At the DFT-HSE06 level, an As4 Mo1 V1(010) slab in Cm (8.2 Å thin film) shows a calculated band gap of 0.00 eV.

At the DFT-PBEsol level, a Fe2 Pt1(001) slab in I4_1/amd (16.9 Å thin film) shows a vacuum work function of 4.97 eV.

According to r2SCAN+rVV10, Hf1 Ni1 Rh1 Zn1 in I-4m2 has a ΔH_f of -0.62 eV atom⁻¹.

At the DFT-PBEsol level, Cu substituting for Ag in La2AgBi in P4/mmm (1 in 8) shows a substitution energy E_sub of 0.55 eV.

According to optB86b-vdW, a Co1 Si4 Ti1(11-20) slab in R-3m (7.2 Å thin film) (remark: doubtful: it includes the strain energy of another functional's geometry) has a specific surface energy of 1.97 J/m2.

At the DFT-PBEsol level, As1 Mn1 O8 Y2 in I-4m2 shows a bulk elastic modulus of 135 GPa.

At the DFT-PBEsol level, Ag2Sb2Se5S in Cm shows a ΔH_f of -0.11 eV atom⁻¹.

At the DFT-PBEsol level, Cu1 F6 Si1 in P-1 shows a ΔH_f of -2.51 eV atom⁻¹.

According to DFT-PBEsol, Co4 Fe3 Mn5 Si4 in P-43m (remark: doubtful) has a calculated band gap of 0.00 eV.

According to DFT-HSE06, a rutile MoO2(110) slab in P4_2/mnm (10.4 Å thin film) has a calculated band gap of 0.00 eV.

According to DFT-PBEsol, Ag1 Ni1 Pt4 Rh3 in Fmm2 has an average volume per atom of 14.2 Å³ per atom.

According to DFT-r2SCAN, neutral v_Li in Li3 O4 Ta1 in I-43m (calculated in a cell of 32 atoms) has a mean radial shift ⟨Δr⟩ of the defect's first neighbours (negative if inward) of 0.073 Å and a max. displacement of host atoms of 0.132 Å.

At the DFT-PBEsol level, Al1 Ge1 Sc1 in C2/m shows a bulk elastic modulus of 91 GPa.

According to DFT-PBEsol, Al_B (6-fold site) in B8 Nb7 Ru6 in P6/m (substituted fraction x = 1/16) has a density of states within about 0.4 eV of the Fermi energy of 0.424 states/eV per atom.

According to PBEsol+DMFT, PdRh3Ni4As2P2 in I4mm has a largest long-lived d-shell local moment in the paramagnetic state of 0.047 μ_B, a highest instantaneous on-site magnetic moment of the d electrons of 1.211 μ_B and a mass enhancement factor of 1.161.

According to DD-r2SCANH, neutral H_i in Cs1 F6 Ga1 Sn1 in P1 (calculated in a cell of 27 atoms) has a calculated gap between the highest occupied and lowest unoccupied levels of 4.429 eV, a net spin magnetization integrated over the cell of 1 μ_B and a maximum local spin moment of 0.240 μ_B.

At the SOGGA level, a neutral Co interstitial in Co3Te4 in R-3m (28-atom cell) shows a density of states within about 0.4 eV of the Fermi energy of 0.934 states/eV per atom, a spin polarisation in the vicinity of the Fermi level of -29.65 %, a net spin magnetization integrated over the cell of 7.124 μ_B and a maximum local spin moment of 0.936 μ_B.

At the DFT (LDA) level, SrCaMgAsSb in Cmc21 shows a harmonic average of the effective mass of holes over crystal directions of 0.508 m₀.

At the HSE12 level, a neutral Cu vacancy (14-fold site) in CoNi3Cu2Al6 in Amm2 (24-atom cell) shows a density of states within about 0.4 eV of the Fermi energy of 0.247 states/eV per atom.

At the DFT-r2SCAN level, the (11-20) surface of NiAuAgIn2 in P3m1 (4.4 Å film) shows a vacuum work function of 4.38 eV.

According to r2SCAN+SOC, a Bi5 Sb7(010) slab in Cm (13.2 Å thin film) (remark: doubtful: it includes the strain energy of another functional's geometry) has a specific surface energy of 0.42 J/m2.

At the r2SCAN+D3(BJ) level, Ge_Sb in S1 Sb2 Te2 in R-3m (substituted fraction x = 1/14) shows a lattice parameter a of 4.127 Å, a lattice parameter c of 29.95 Å, an average nearest-neighbor distance at the 6-coordinate dopant site of 2.929 Å and a relative change in mean atomic volume of -1.106 %.

According to PET-OMat-S (machine-learned potential), neutral v_Hg in Hg1 Mg1 Sn2 Te4 in P2/m (32-atom host supercell, chemical potentials taken from the elemental phases) has an E_f of 0.15 eV.

According to DFT-r2SCAN, a K1 Li2 Sb1(010) slab in Pmmn (14.0 Å thin film) has an IP of 3.10 eV.